Simulation summary

| crystal | space group | system | functional | remark | result |
|---|---|---|---|---|---|
| MoH2Cp2 adsorbed on Mo(110) precovered with 11.4 NH per nm² | - | 1.75 nm² cell | RPBE//rev-vdW-DF2 | the same calculation in rev-vdW-DF2 missed its lab check on clean surfaces; it may split as it lands | E_ads (negative if bound) 0.34 eV |
| amorphous In-Zn oxide (In:Zn = 1:1) | - | In atom (bonded to 6 O; 3.90 Å from the defect) at interstitial H (charge +1; as a hydroxyl; nearest metals Zn at 2.4 Å, Zn at 2.6 Å, In at 2.6 Å, In at 2.8 Å and In at 3.0 Å) | r2SCAN meta-GGA | not checked against measurements; a learned potential made the glass; without the cell's charged background, about 0.2 eV higher per unit of positive charge; with the core hole its sign may differ | initial-state In 1s binding energy relative to the average for indium in the defect-free film 0.07 eV; In 1s binding energy shift in the initial-state approximation, relative to the same atom without the defect 0.05 eV |
| reaction AlH(Cp)* → Al(Cp)* + H* on Al/Ir-terminated IrAl(110) | - | - | harmonic transition-state theory on optB88-vdW//rev-vdW-DF2 | the same calculation in rev-vdW-DF2 missed its lab check on barriers; DFT didn't follow the whole path | log10 k_fwd (s⁻¹) at 200 °C 6.3; log10 k_fwd (s⁻¹) at 300 °C 7.5; log10 k_fwd (s⁻¹) at 400 °C 8.3; 300 °C reverse rate constant per site at unit coverages, log10(k/s⁻¹) 0.6 |
| amorphous phase of In-Ga-Zn-O with 2:1:1 cation stoichiometry | - | O atom (bonded to 2 In and 1 Ga; 3.05 Å from the defect) at interstitial H (charge -1; as H on metal; nearest metals In at 1.7 Å, Zn at 2.3 Å, Ga at 3.0 Å, In at 3.4 Å and In at 3.4 Å) | HSE06 on r2SCAN geometries | such values missed their lab check; a learned potential made the glass; usually not the lowest form at this charge | electric quadrupole coupling constant C_Q of the O-17 nucleus 4.73 MHz |
| (100)-oriented δ-ZnCl₂ surface | - | top Zn atom (originally bonded to 4 Cl) carrying 1 Me2amd (the surface has 1 Cl fewer; Me2amd = N,N'-dimethylacetamidinate), 1.82 nm² cell | r2SCAN+rVV10 | - | Zn Bader charge 1.20 e; net Bader charge of all ligands -0.46 e; displacement of the Zn atom toward the vacuum 0.08 Å; shortest zinc–surface bond length 2.26 Å; number of surface atoms still bonded to the Zn atom 3 |
| the aqueous half-reaction [Ru(C2H7NO)(H2O)4]³⁺ + e⁻ ⇌ [Ru(C2H7NO)(H2O)4]²⁺ | - | ligand, in any protonation state: ethanolamine | PBE0-D3(BJ)/SMD//B3LYP-D4 with 12 explicit outer waters | the method's mean absolute error on like measurements is 0.19 V | standard electrode potential relative to the standard hydrogen electrode (SHE) 0.06 V |
| InGaZnO₄ in the amorphous state | - | Zn atom (bonded to 4 O; 3.64 Å from the defect) at an O vacancy (charge +2; the missing O was bonded to 1 In and 2 Zn; nearest metals In at 2.2 Å, Zn at 2.4 Å, Zn at 2.5 Å, Ga at 2.7 Å and Ga at 2.8 Å) | r2SCAN meta-GGA | not checked against measurements; a learned potential made the glass; without the cell's charged background, about 0.2 eV higher per unit of positive charge; with the core hole its sign may differ | initial-state Zn 1s binding energy relative to the average for zinc in the defect-free film 0.39 eV; Zn 1s binding energy shift in the initial-state approximation, relative to the same atom without the defect 0.27 eV |
| In₂O₃ in the amorphous state | - | In atom (with a share of the trapped electrons; neighbours O at 2.11, 2.24, 2.24 and 2.27 Å; nearest metal In at 2.87 Å; 3.12 Å from the defect) at interstitial H (charge -1; as a hydroxyl; nearest metals In at 2.6 Å, In at 2.7 Å, In at 3.0 Å, In at 3.1 Å and In at 3.2 Å) | r2SCAN meta-GGA | not checked against measurements; a learned potential made the glass; it may ionize in a larger cell; metals trap two of the electrons, and in HSE06 such forms are almost never as stable as charge +1; includes a lasting rearrangement of the glass; without the cell's charged background, about 0.2 eV higher per unit of positive charge; with the core hole its sign may differ | initial-state In 1s binding energy relative to the average for indium in the defect-free film 0.44 eV; In 1s binding energy shift in the initial-state approximation, relative to the same atom without the defect 0.08 eV |
| Si2N2O | Cmc21 | N on O's site next to interstitial H, charge +1, spin 1/2, about Cs symmetry, nucleus: Si with 1 O at 1.62 Å and 3 N at 1.72 to 1.73 Å, 3.84 Å from the atom with the most spin, mean of 2 alike | r2SCAN on HSE06 geometries | the isotropic part lacks core polarization | ²⁹Si isotropic hyperfine coupling constant 2.69 MHz; b(²⁹Si) (A∥ = a + 2b) -0.24 MHz |
| rutile titanium dioxide | - | oxygen-site vacancy adjacent to a titanium-site vacancy, charge -1, spin 1/2, about C1 symmetry, nucleus: Ti with 6 O at 1.75 to 2.14 Å, 1.98 Å from the atom with the most spin | HSE06 hybrid DFT | this charge is never the stable one | ⁴⁷Ti isotropic hyperfine coupling constant 4.40 MHz; ⁴⁷Ti anisotropic hyperfine coupling b (A∥ = a + 2b) 0.23 MHz; nuclear quadrupole coupling constant C_Q of ⁴⁷Ti 24.1 MHz; asymmetry of the EFG tensor 0.84; site spin magnetisation (Voronoi-cell integration) -0.024 electrons; s-orbital spin population in the atom's PAW sphere -0.002 electrons |
| hydroxylated ZrO₂(1̄11) in the monoclinic phase, with 4.5 bridging OH/nm² | - | tetrakis(dimethylamido)zirconium adsorbed on a full inhibitor layer of bis(dimethylamino)dimethylsilane (bound by SiMe2(NMe2)2 + H* → SiC4H12N* + C2H7N; 2.3 per nm²), 1.33 nm² cell | ωB97M-V//r2SCAN+rVV10 | not checked against measurements; the reference layer relaxed to a lower form | E_ads of the molecule (negative = bound) -0.70 eV |
| the second intermediate in the aqueous cleavage of the In-P bond of In(OH)2(H2O)-PH2 (a cluster model of InP) by HCl | - | 3 further explicit waters, etchant at 1 mol/L, its parts already together, a path on which the metal first binds the new group; at this point: with the bond whole and a new group other than water on the metal | ωB97M-V/SMD//B3LYP-D4 | - | In–P(leaving group) Wiberg bond index 0.42; IAO charge on the central In atom 1.34 e; IAO atomic charge on the departing P atom 0.19 e; In–Cl Wiberg index for the newly created bond 0.60 |
| β-silicon nitride | P6₃/m | silicon on the nitrogen site adjacent to a nitrogen-site vacancy, on the N site with 3 Si neighbours at a mean 1.73 Å and the N site with 3 Si neighbours at a mean 1.74 Å, net spin 0 μB at charge +2 and 1 μB at charge +1, in a metastable form at charge +2 | HISS | such values missed their lab check | free-to-bound emission linewidth at 0 K (electron capture in charge state +2) 0.61 eV; emission FWHM at 0 K for hole capture in charge state +1 0.58 eV |
| O⁻ + PBr₃⁺ ion-pair channel of gas-phase POBr₃ under electron impact | - | - | r2SCAN-D4//ωB97X-D3(BJ) | not checked against measurements | thermochemical onset at 0 K 12.82 eV |
| α-quartz SiO2(0001) with 9.7 F per nm² | - | etch step (*O)2SiF2 + ClF3(g) → (*O)SiF3 + *OClF2 (ClF3 breaking the Si-O back bond), 1.44 nm² cell | ωB97M-V//r2SCAN+rVV10 | not checked against measurements; other bonds change too | energy change from the separated reactants to the product 0.54 eV |
| amorphous indium-zinc oxide (2:1 In:Zn) | - | interstitial H (charge 0; as H on metal; nearest metals Zn at 1.7 Å, Zn at 2.4 Å, In at 2.8 Å, In at 3.1 Å and Zn at 3.2 Å) | HSE06 on r2SCAN geometries | not checked against measurements; a learned potential made the glass; the structure isn't a minimum in HSE06; this form is never the stable one in HSE06 | RMS field spread σ_B of the whole In, Ga and H EPR hyperfine pattern about its center of gravity 19.5 mT; standard deviation of the full EPR spectrum due to In, Ga and H hyperfine splittings excluding the largest-contributing nucleus 7.0 mT; unpaired-spin participation ratio relative to the cell size (about 170 atoms) 0.029 |